Simulation summary

At the WC level, Zn6S2Se3Te [P3m1] shows an energy of formation of -0.6 eV/atom. According to DFT (PBEsol), AgCu2Sb [F-43m] has an energy of formation of 0.2 eV/atom. At the PBE+D3(BJ) level, Cl6KNb [I-4m2] shows an energy of formation of -1.6 eV/atom. According to PBE+D3(BJ), BiGaSe2Te [R3m] has an energy of formation of -0.3 eV/atom. According to DFT (r2SCAN), IrOsTe4 [P2/m] (remark: doubtful: it includes the strain energy of another functional's geometry) has an energy of formation of -0.1 eV/atom. According to MACE-MPA-0 (machine-learned potential), Al2As3Ga [Imm2] has an energy of formation of -0.4 eV/atom. According to DFT (PBE), C2MoTaV [R3m] has an energy of formation of -0.4 eV/atom. According to TPSS, NbO5Sb [Cc] (remark: doubtful: it includes the strain energy of another functional's geometry) has an energy of formation of -1.9 eV/atom.